Calculations on polar orthorhombic (Pca21) Hf0.5Zr0.5O2 with Pr on 6.25% of the cation sites and compensating vacancies on 1.56% of the O sites (fully relaxed, one Hf15Zr15Pr2O63 SQS, uniform shift-across (SA) switching path through Pbcm, O passing through the cation planes) with DFT (PBEsol) (remark: not checked against measurements) yield a ferroelectric switching energy barrier of 138.3 meV per formula unit, an energy of the polarization-reversed state with respect to the starting state, for a fixed dopant arrangement of 4.7 meV per formula unit and a ferroelectric polarization Ps along c, half of the total reversal 2P_s of 65.7 μC/cm². With r²SCAN+rVV10, we obtain for wurtzite ZnO with Ca on 8.33% of the cation sites ((0001) film at +3% biaxial strain, one quasi-random Zn44Ca4O48 cell, uniform polarization reversal through the layered hexagonal structure) (remark: not checked against measurements) a ferroelectric switching energy barrier of 92.0 meV per formula unit, an energy of the polarization-reversed state with respect to the starting state, for a fixed dopant arrangement of 0.1 meV per formula unit and a ferroelectric polarization Ps along c, half of the total reversal 2P_s of 66.2 μC/cm². With r2SCAN meta-GGA, we obtain for polar orthorhombic (Pca21) HfO2 with Sc on 6.25% of the cation sites and compensating vacancies on 1.56% of the O sites ((001) film, +1% biaxial strain, Hf30Sc2O63 SQS cell, homogeneous polarization switching via Pbcm with O crossing the cation planes) (remark: not checked against measurements) a ferroelectric switching energy barrier of 182.1 meV per formula unit, an energy of the polarization-reversed state with respect to the starting state, for a fixed dopant arrangement of 2.0 meV per formula unit and a ferroelectric polarization Ps along c, half of the total reversal 2P_s of 69.7 μC/cm². Calculations on polar orthorhombic (Pca21) Hf0.5Zr0.5O2 with Sr on 3.12% of the cation sites and compensating vacancies on 1.56% of the O sites ((001) film at -2% biaxial strain, one quasi-random Zr16Hf15SrO63 cell, uniform polarization reversal through the tetragonal structure) with HSE06 on r²SCAN+rVV10 geometries (remark: not checked against measurements) yield a ferroelectric switching energy barrier of 51.5 meV per formula unit.